Calculated properties

## SrV₃O₈ (space group C2/m, monoclinic)
DFT-LDA results
remark: doubtful: it includes the strain energy of another functional's geometry
formation enthalpy: -2.90 eV/atom

## Ag2Al (space group P21/m)
DFT (r2SCAN) results
formation enthalpy: -0.05 eV/atom

## Ti₆Fe₂CoIr₃ (space group I4mm, tetragonal)
DFT (PBEsol) results
formation enthalpy: -0.65 eV/atom

## Hf₃VS₄Se₄ (space group Pm, monoclinic), freestanding sheet, 1 layer thick
HSE06+D3(BJ) results
remark: doubtful: it includes the strain energy of another functional's geometry
formation enthalpy: -1.36 eV/atom

## SrPt₂GaAl (space group I4̄m2, tetragonal)
WC results
remark: doubtful: it includes the strain energy of another functional's geometry
formation enthalpy: -0.91 eV/atom

## CuInTeS (space group P1)
vdW-DF2 results
formation enthalpy: -0.41 eV/atom

## In2Sb2TeS5 (space group Cm)
r2SCAN+D3(BJ) results
formation enthalpy: -0.47 eV/atom

## ZrSn3Se8 (space group P2/m), sheet, 1 layer
rVV10 results
formation enthalpy: -0.42 eV/atom